r²SCAN gives Hg2Mg4S2Te3Se (space group Cm) a ⟨d⟩ from the Mg site to its 4 NNs of 2.638 Å.